We ran HSE06 on Y2Se3 (Fddd) (on the lattice of Y2S3) and found that its mean distance to the nearest neighbour is 2.777 Å and its mean distance from the Se site to its 4 nearest neighbours is 2.795 Å.